free-standing (-101) slab of monoclinic (P21/c) ZrO2 with 8 cation layers, at -1.5% biaxial strain, bare; r2SCAN+rVV10 (remark: the same calculation in HSE06 missed its lab check; the k-mesh can miss a band edge); mean bulk-based ionization potential (IP) of the top and bottom surfaces 6.79 eV